Au4Zn2Al [I4/mmm]
functional: GGA-PBEsol
calculated electronic band gap: 0.00 eV

Nb₈Re [I4/mmm, #139]
functional: AM05
near-Fermi-level density of states (DOS, window half-width ≈ 0.2 eV): 1.158 states/eV per atom

Al₃FeMn₂ [P4/mmm, #123]
functional: SOGGA
net spin moment: 0.00 μ_B/atom

InGeSb [R3m]
functional: r2SCAN meta-GGA
V/N: 26.4 A^3/atom

B11 TiAg [P4/nmm]
functional: GGA-PBEsol
near-Fermi-level density of states (DOS, window half-width ≈ 0.2 eV): 0.477 states/eV per atom

InGa3AsSb3 [Amm2]
functional: MACE-MPA-0 (machine-learned potential)
heat of formation: -0.18 eV per atom

In₂N₅Sc₃ [Immm, #71], (100) in-plane biaxial strain of +3%, no out-of-plane cell relaxation
functional: GGA-PBEsol
remark: without LO-TO splitting
top zone-centre optical mode: 561 1/cm

Mg2Pb3Se4Te [Imm2]
functional: DFT-LDA
orientationally averaged effective hole mass (harmonic average): 0.971 m_0